Calculations on trigonal AlTi6O3 (01-14) (space group P-3m1, trigonal) with DFT (r2SCAN) yield a surface energy γ of 1.73 J/m^2. Calculations on the (121) surface of K2ZrSnTe4 (space group P2/c) with r2SCAN+rVV10 yield a surface energy γ of 0.31 J/m^2. With DFT (r2SCAN), we obtain for cubic Ca12IrPb4 (411) (space group Im-3m, cubic) (remark: perhaps lowered by a distortion) a surface energy γ of 0.63 J/m^2. Calculations on trigonal BiGaTeO6 (10-12) (space group P-31c, trigonal) with DFT (r2SCAN) yield a surface energy γ of 0.85 J/m^2. Calculations on trigonal Pt2Ti5N4 (01-14) (space group P-3m1, trigonal) with DFT-LDA yield a surface energy γ of 1.72 J/m^2. Calculations on monoclinic MgCo2Ga4Ge (111) (space group P2, monoclinic) (no spin) with r2SCAN+rVV10 yield a surface energy γ of 1.23 J/m^2. Calculations on the (11-21) surface of Ga5AlSb5As (space group P3m1) with r2SCAN+rVV10 (remark: may be polar) yield a surface energy γ of 0.81 J/m^2. Calculations on tetragonal HfZrIr2Sb2 (201) (space group P-4m2, tetragonal) with DFT (r2SCAN) (remark: may be polar) yield a surface energy γ of 1.91 J/m^2. Calculations on orthorhombic Cr2GeO6 (103) (space group Pmn21, orthorhombic) with DFT (r2SCAN) yield a surface energy γ of 1.31 J/m^2. Calculations on tetragonal SmCu2Si2 (103) (space group I4/mmm, tetragonal) with DFT (r2SCAN) yield a surface energy γ of 1.39 J/m^2. With DFT (r2SCAN), we obtain for hexagonal NaY7C4 (0001) (space group P-6m2, hexagonal) a surface energy γ of 0.36 J/m^2. With DFT (r2SCAN), we obtain for cubic Pt3InN (210) (space group Pm-3m, cubic) (remark: perhaps lowered by a distortion) a surface energy γ of 0.26 J/m^2. Calculations on tetragonal TiV4MnRu2 (100) (space group P4/mmm, tetragonal) with DFT (r2SCAN) yield a surface energy γ of 2.85 J/m^2. Calculations on monoclinic Ga19Sn5SbO40 (110) (space group Cm, monoclinic) with DFT (r2SCAN) yield a surface energy γ of 1.16 J/m^2. With DFT (r2SCAN), we obtain for orthorhombic TiTa3Si2 (111) (space group F222, orthorhombic) a surface energy γ of 2.88 J/m^2. Calculations on the (131) surface of HfNb3Re2B4 (space group Amm2) with DFT (r2SCAN) yield a surface energy γ of 3.27 J/m^2.